Simulation summary

| crystal | case | theory | remark | result |
|---|---|---|---|---|
| defect complex of an oxygen vacancy and an added hydrogen atom near the a-HfO2/a-SiO2 heterointerface (model 2) | 1.0 Å into the amorphous HfO2 from interface 1 | HSE06 | one site in one model; not checked against measurements | detachment energy of hydrogen as a free atom, with the charge state staying at +1 3.75 eV; dissociation energy for release of a free H atom, E_F = E_CBM of a-HfO2 2.06 eV |
| an O vacancy with added H near the interface of Al2O3 on GaN(0001) | 2.7 Å into the amorphous Al2O3 from interface 1, the Ga face, (0001), of GaN against Al2O3 | r²SCAN | one site in one model; includes a wider rearrangement of the stack; a lower structure may be missing; the passivant doesn't stay bonded at the defect; its depth differs with its charge; not checked against measurements | E_bind(H) (relative to the isolated atom, ε_F at the VBM of GaN, positive if exothermic) 2.87 eV; H binding energy E_b (free-atom reference, positive if bound, E_F at GaN midgap) 1.69 eV |
| iron substituting for indium together with added hydrogen near the amorphous HfO2/amorphous In2O3 interface | 3.0 Å into the amorphous In2O3 from interface 1 | HSE06 | one site in one model; includes a wider rearrangement of the stack; not checked against measurements | detachment energy of hydrogen as a free atom, with the charge state staying at +4 6.08 eV; detachment energy of hydrogen as a free atom, with the charge state staying at +3 4.49 eV; detachment energy of hydrogen as a free atom, with the charge state staying at +2 4.20 eV; binding energy of H relative to a free H atom (positive if bound), Fermi level at the VBM of amorphous In2O3 5.68 eV; energy required to remove the H atom to a free atom, with the Fermi level at midgap of amorphous In2O3 4.66 eV |
| P occupying a lattice site of Si with additional H near the interface between a film of Si2N2O and its Si(001) substrate | 3.5 Å into the Si from interface 1 | HISS | one site in one model; includes a wider rearrangement of the stack; not checked against measurements | detachment energy of hydrogen as a free atom, with the charge state staying at 0 3.53 eV |
| nitrogen substituting for oxygen together with added hydrogen near the amorphous SiO2/amorphous InGaZnO4 interface | 1.3 Å into the amorphous InGaZnO4 from interface 1 | r²SCAN | one site in one model; includes a wider rearrangement of the stack; an unsure charge correction; the passivant doesn't stay bonded at the defect; not checked against measurements | detachment energy of hydrogen as a free atom, with the charge state staying at +5 3.30 eV; detachment energy of hydrogen as a free atom, with the charge state staying at +4 3.36 eV; binding energy of H relative to a free H atom (positive if bound), Fermi level at the VBM of amorphous InGaZnO4 4.86 eV; energy required to remove the H atom to a free atom, with the Fermi level at midgap of amorphous InGaZnO4 4.10 eV |
| N on O's site with added H near the interface of amorphous Al2O3 on amorphous InGaZnO4 | 2.7 Å into the amorphous Al2O3 from interface 1 | r²SCAN | one site in one model; includes a wider rearrangement of the stack; an unsure charge correction; its depth differs with its charge; the passivant doesn't stay bonded at the defect; not checked against measurements | detachment energy of hydrogen as a free atom, with the charge state staying at +4 3.08 eV; energy required to remove the H atom to a free atom, with the Fermi level at midgap of amorphous InGaZnO4 3.93 eV |
| As vacancy–H complex in the interface region of Al2O3 on the In-terminated (001) surface of InAs | 2.0 Å into the InAs from interface 1, the upper cation-terminated (001) face of InAs against Al2O3 | r²SCAN | one site in one model; includes a wider rearrangement of the stack; the passivant doesn't stay bonded at the defect; its depth differs with its charge; not checked against measurements | detachment energy of hydrogen as a free atom, with the charge state staying at -2 3.99 eV |
| O vacancy with added H near the Al2O3/Ge(001) interface | 0.4 Å into the amorphous Al2O3 from interface 1, the upper (001) face of Ge against Al2O3 | HSE06 | one site in one model; includes a wider rearrangement of the stack; not checked against measurements | H detachment energy to a free atom (electron chemical potential at the Ge valence band top, positive if bound) 3.51 eV; binding energy E_b with respect to a free H atom (E_F at Ge mid-gap, E_b > 0 if bound) 3.18 eV |
| O on N's site with added H near the interface of pseudomorphic Al0.25Ga0.75N on GaN(0001) | 3.4 Å into the Al0.25Ga0.75N from interface 1, the Ga face, (0001), of GaN against Al0.25Ga0.75N | HISS | one site in one model; its depth differs with its charge; not checked against measurements | E_bind(H) (relative to the isolated atom, ε_F at the VBM of GaN, positive if exothermic) 3.21 eV; H binding energy E_b (free-atom reference, positive if bound, E_F at GaN midgap) 1.18 eV |
| F on N's site with added H near the interface of Si3N4 on the polar faces of GaN | 3.2 Å into the GaN from interface 1, the Ga face, (0001), of GaN against Si3N4 | HISS | one site in one model; its depth differs with its charge; not checked against measurements | detachment energy of hydrogen as a free atom, with the charge state staying at +2 0.23 eV; E_bind(H) (relative to the isolated atom, ε_F at the VBM of GaN, positive if exothermic) 3.02 eV |
| Si on Ga's site with added H near the interface of Al2O3 on Al0.25Ga0.75N(0001) | 3.4 Å into the Al0.25Ga0.75N from interface 1, the Ga face, (0001), of Al0.25Ga0.75N against Al2O3 | r²SCAN | one site in one model; not checked against measurements | hydrogen binding energy referenced to the isolated atom in the n-type limit (Fermi energy at the CBM of Al0.25Ga0.75N, positive if favorable) 1.31 eV |
| V_Ga-H complex near the interface of Si3N4 on polar Al0.25Ga0.75N faces | 3.2 Å into the Al0.25Ga0.75N from interface 1, the metal face, (0001), of Al0.25Ga0.75N against Si3N4 | r²SCAN | one site in one model; a broken-symmetry spin state; not checked against measurements | detachment energy of hydrogen as a free atom, with the charge state staying at +1 3.72 eV |
| Al on Si's site with added H near the interface of SiO2 on the polar faces of 4H-SiC | 5.9 Å into the 4H-SiC from interface 1, the Si face, (0001), of 4H-SiC against SiO2 | HSE06 | one site in one model; not checked against measurements | detachment energy of hydrogen as a free atom, with the charge state staying at 0 2.22 eV; H binding energy E_b (vs. free atom, positive = bound, E_F at the 4H-SiC VBM) 2.22 eV; binding energy with respect to free atomic hydrogen for a mid-gap Fermi level in 4H-SiC (positive means favourable) 1.20 eV; E_bind(H) (isolated-atom reference, exothermic positive, E_F = E_CBM of 4H-SiC) -0.36 eV |
| P occupying a lattice site of Si with additional H near the interface between a film of HfO2 and its Si(001) substrate | 0.4 Å into the Si from interface 1, the upper (001) face of Si against HfO2 | HISS | one site in one model; includes a wider rearrangement of the stack; not checked against measurements | binding energy E_b with respect to a free H atom (E_F at Si mid-gap, E_b > 0 if bound) 1.66 eV; E_bind (isolated H atom reference, E_F = E_CBM(Si), > 0 if bound) 2.99 eV |
| Au on Si's site with added H near the interface of SiO2 on Si(001) | 3.6 Å into the Si from interface 1 | HSE06 | one site in one model; not checked against measurements | detachment energy of hydrogen as a free atom, with the charge state staying at +1 2.32 eV; detachment energy of hydrogen as a free atom, with the charge state staying at 0 2.49 eV; detachment energy of hydrogen as a free atom, with the charge state staying at -1 2.12 eV; detachment energy of hydrogen as a free atom, with the charge state staying at -2 2.21 eV; H detachment energy to a free atom (electron chemical potential at the Si valence band top, positive if bound) 2.43 eV; binding energy E_b with respect to a free H atom (E_F at Si mid-gap, E_b > 0 if bound) 2.40 eV |
| C on Ga's site with added H near the interface of SiO2 on the polar faces of GaN | 3.7 Å into the GaN from interface 1, the Ga face, (0001), of GaN against SiO2 | r²SCAN | one site in one model; the passivant doesn't stay bonded at the defect; not checked against measurements | detachment energy of hydrogen as a free atom, with the charge state staying at +2 4.32 eV; detachment energy of hydrogen as a free atom, with the charge state staying at +1 2.66 eV; E_bind(H) (relative to the isolated atom, ε_F at the VBM of GaN, positive if exothermic) 4.18 eV; H binding energy E_b (free-atom reference, positive if bound, E_F at GaN midgap) 3.00 eV |
| V_O–H complex near the a-ZrO2/a-Al2O3 interface | 5.4 Å into the amorphous ZrO2 from interface 1 | r²SCAN | one site in one model; not checked against measurements | detachment energy of hydrogen as a free atom, with the charge state staying at +1 3.42 eV |
| carbon substituting for oxygen together with added hydrogen near the amorphous Al2O3/amorphous In3GaZn2O8 interface | 0.3 Å into the amorphous Al2O3 from interface 1 | HSE06 | one site in one model; includes a wider rearrangement of the stack; not checked against measurements | detachment energy of hydrogen as a free atom, with the charge state staying at +4 2.22 eV; detachment energy of hydrogen as a free atom, with the charge state staying at +2 2.29 eV; detachment energy of hydrogen as a free atom, with the charge state staying at 0 2.51 eV |
| Pt occupying a lattice site of Si with additional H near the interface between a film of Si4O5N2 and its Si(001) substrate | 3.4 Å into the Si from interface 1 | HISS | one site in one model; not checked against measurements | E_bind (isolated H atom reference, E_F = E_CBM(Si), > 0 if bound) 2.60 eV |
| Si dangling bond (backed by two Si and one O) with added H near the interface of SiO2 on Si0.75Ge0.25(001) strained to Si | 0.8 Å into the Si0.75Ge0.25 from interface 2 | r²SCAN | one site in one model; a lower structure may be missing; the same calculation in HSE06 missed its lab check | detachment energy of hydrogen as a free atom, with the charge state staying at 0 3.36 eV; E_bind(H) (relative to the isolated atom, ε_F at the VBM of Si0.75Ge0.25, positive if exothermic) 3.30 eV; H binding energy E_b (free-atom reference, positive if bound, E_F at Si0.75Ge0.25 midgap) 3.36 eV; hydrogen binding energy referenced to the isolated atom in the n-type limit (Fermi energy at the CBM of Si0.75Ge0.25, positive if favorable) 3.36 eV |
| B occupying a lattice site of Si with additional H near the interface between a film of Si3N4 and its Si(001) substrate | 3.8 Å into the Si from interface 1 | r²SCAN | one site in one model; not checked against measurements | H detachment energy to a free atom (electron chemical potential at the Si valence band top, positive if bound) 2.67 eV; binding energy E_b with respect to a free H atom (E_F at Si mid-gap, E_b > 0 if bound) 2.29 eV; E_bind (isolated H atom reference, E_F = E_CBM(Si), > 0 if bound) 1.91 eV |
| carbon substituting for oxygen together with added hydrogen near the amorphous HfO2/amorphous InGaZn4O7 interface | 3.7 Å into the amorphous InGaZn4O7 from interface 1 | HSE06 | one site in one model; includes a wider rearrangement of the stack; an unsure charge correction; the passivant doesn't stay bonded at the defect; not checked against measurements | energy required to remove the H atom to a free atom, with the Fermi level at midgap of amorphous InGaZn4O7 4.63 eV; dissociation energy for release of a free H atom, E_F = E_CBM of a-InGaZn4O7 3.40 eV |
| an O vacancy with added H near the interface of orthorhombic Hf0.5Zr0.5O2(100) on amorphous Al2O3 | 0.7 Å into the amorphous Al2O3 from interface 1 | HSE06 | one site in one model; a lower structure may be missing; the passivant doesn't stay bonded at the defect; not checked against measurements | detachment energy of hydrogen as a free atom, with the charge state staying at +2 0.77 eV |
| V_O–H complex near the a-Hf0.5Zr0.5O2/a-SiO2 interface | 0.3 Å into the amorphous Hf0.5Zr0.5O2 from interface 1 | r²SCAN | one site in one model; a lower structure may be missing; not checked against measurements | energy required to remove the H atom to a free atom, with the Fermi level at midgap of amorphous Hf0.5Zr0.5O2 2.97 eV |